DFT results

Crystal, System, Theory, Remark, Result
"amorphous HfO2 with 6.7 OH per nm², carrying the product of O-H* + MoOF4 → O-MoOF3* + HF", "reaction MoOF3* + H2 → MoHOF2* + HF, 1.19 nm² cell, gas at 10 Pa", transition-state theory on ωB97M-V//r2SCAN+rVV10, not checked against measurements; an unconfirmed saddle; one patch of a glass that a learned potential made; the precursor's own reaction is doubtful; with estimated vibrations, "log10 of the site-normalized net reaction rate in s⁻¹ at 150 °C, with competing channels neglected -10.6; log10 of the site-normalized net reaction rate in s⁻¹ at 250 °C, with competing channels neglected -7.8; log10 of the site-normalized net reaction rate in s⁻¹ at 350 °C, with competing channels neglected -5.9; log10 of the site-normalized net reaction rate in s⁻¹ at 450 °C, with competing channels neglected -4.5"
"methylated amorphous SiO2 (a model of SiOCH), with 2.8 Si-CH3 and 1.4 OH per nm², carrying the product of Mo(CO)6 → Mo(CO)5* + CO", "H2 adsorbed, 1.45 nm² cell", transition-state theory on ωB97M-V//r2SCAN+rVV10, not checked against measurements; one patch of a glass that a learned potential made; the slab may have a lower form, "Arrhenius desorption activation energy of the intact molecule at 250 °C 0.02 eV; log10[k_des,mol (s⁻¹)] at 150 °C 12.3; log10[k_des,mol (s⁻¹)] at 250 °C 12.3; log10[k_des,mol (s⁻¹)] at 350 °C 12.3; log10[k_des,mol (s⁻¹)] at 450 °C 12.3"
pristine TiN(100), "bis(ethylcyclopentadienyl)ruthenium adsorbed on a full inhibitor layer of octylphosphonic acid (bound by OctPO3H2 → PC8H18O3* + ½ H2; 5.0 per nm²), 1.78 nm² of surface per supercell", optB88-vdW//r2SCAN+rVV10, not checked against measurements; its electronic state is in doubt, non-dissociative adsorption energy (negative if bound) -0.70 eV